Computed values

GaIn4Sb5 (Imm2) by PET-MAD-S 1.6 (machine-learned potential) -> softest optical mode frequency at q = 0 (negative if unstable) 38.72 cm^-1
Sb2STe2 (R3m) by MACE-MPA-0+D3(BJ) (machine-learned potential) -> softest optical mode frequency at q = 0 (negative if unstable) 59.64 cm^-1
Pd2TeSe3 (P21) by MACE-MPA-0 (machine-learned potential) -> softest optical mode frequency at q = 0 (negative if unstable) 54.50 cm^-1
Ga2In3P2As3 (R3m) by DFT-PBEsol -> softest optical mode frequency at q = 0 (negative if unstable) 35.32 cm^-1
Cu3AgPt (R3m) by DFT-PBE -> softest optical mode frequency at q = 0 (negative if unstable) 47.83 cm^-1
GaIn2Se3 (P1) by PET-MAD-S 1.6+D3(BJ) (machine-learned potential) -> softest optical mode frequency at q = 0 (negative if unstable) 42.12 cm^-1
GaInSe2 (Pm) by PET-OMat-S+D3(BJ) (machine-learned potential) -> softest optical mode frequency at q = 0 (negative if unstable) 17.54 cm^-1
NbTaC2 (C2/m) by SevenNet-0 (machine-learned potential) -> softest optical mode frequency at q = 0 (negative if unstable) 69.64 cm^-1
VScSr2O6 (I4/m) by DFT-PBEsol -> softest optical mode frequency at q = 0 (negative if unstable) 36.85 cm^-1, ⟨ε_∞⟩ 6.548, n_avg (long-wavelength limit, mean over directions) 2.559
Y2ScInN4 (I-4m2) by DFT-PBE -> softest optical mode frequency at q = 0 (negative if unstable) -60.43 cm^-1
W2TiCN2 (P-6m2) by DFT-PBEsol -> softest optical mode frequency at q = 0 (negative if unstable) 147.4 cm^-1
W3S4Se2 (Cm) by PET-OMAD-S+D3(BJ) (machine-learned potential) -> softest optical mode frequency at q = 0 (negative if unstable) 102.4 cm^-1
Cd5Se4Te (I-4m2) by DFT-PBE -> softest optical mode frequency at q = 0 (negative if unstable) 29.44 cm^-1
Na3Cl2Br (P-6m2) by MACE-MPA-0 (machine-learned potential) -> softest optical mode frequency at q = 0 (negative if unstable) 49.27 cm^-1
In2SeS (Pmn2_1) by PET-OMat-S+D3(BJ) (machine-learned potential) (remark: doubtful: it relaxed to a cell whose proportions differ from the given one's by over 8%) -> softest optical mode frequency at q = 0 (negative if unstable) 30.21 cm^-1
HgCdSTe (R3m) by DFT-PBEsol -> softest optical mode frequency at q = 0 (negative if unstable) 23.30 cm^-1
Ti2CO (R-3m) by MACE-MPA-0 (machine-learned potential) -> softest optical mode frequency at q = 0 (negative if unstable) 184.6 cm^-1
BaZrFe4P4 (C2/m) by DFT-PBE -> softest optical mode frequency at q = 0 (negative if unstable) 55.07 cm^-1
InScN2 (R-3m) by DFT-PBE -> softest optical mode frequency at q = 0 (negative if unstable) 124.3 cm^-1
BP (P6_3/mmc) by rev-vdW-DF2 -> softest optical mode frequency at q = 0 (negative if unstable) 45.82 cm^-1
Sn2CuAu (Pnnm) by PET-OMat-S (machine-learned potential) -> softest optical mode frequency at q = 0 (negative if unstable) 50.66 cm^-1
Ti4CS (I-4m2) by PET-OMat-S (machine-learned potential) -> softest optical mode frequency at q = 0 (negative if unstable) 121.4 cm^-1
K2PbPCl (Cmmm) by SevenNet-l3i5 (machine-learned potential) (remark: doubtful: it relaxed to a cell whose proportions differ from the given one's by over 8%) -> softest optical mode frequency at q = 0 (negative if unstable) -56.82 cm^-1
NbTa2Si6 (C222) by PET-MAD-S 1.6 (machine-learned potential) -> softest optical mode frequency at q = 0 (negative if unstable) 128.6 cm^-1
HfZrZn (I4mm) by MACE-MPA-0 (machine-learned potential) -> softest optical mode frequency at q = 0 (negative if unstable) 118.3 cm^-1
WSiC2 (R3m) by PET-OMat-S (machine-learned potential) -> softest optical mode frequency at q = 0 (negative if unstable) 145.9 cm^-1
NiCoGeSi (P2_1) by PET-OMat-S (machine-learned potential) -> softest optical mode frequency at q = 0 (negative if unstable) 124.6 cm^-1
ZrMoTe8 (P422) by DFT-PBEsol -> softest optical mode frequency at q = 0 (negative if unstable) 64.93 cm^-1
Ga3SeS2 (C2/m) by PBE+D3(BJ) -> softest optical mode frequency at q = 0 (negative if unstable) 62.24 cm^-1
VInC2 (R3m) by DFT-PBEsol -> softest optical mode frequency at q = 0 (negative if unstable) 130.6 cm^-1
HgMgI4 (P2_1/m) by PET-OMAD-S+D3(BJ) (machine-learned potential) -> softest optical mode frequency at q = 0 (negative if unstable) 17.23 cm^-1
Cu4OS (P-43m) by SevenNet-0 (machine-learned potential) -> softest optical mode frequency at q = 0 (negative if unstable) -33.66 cm^-1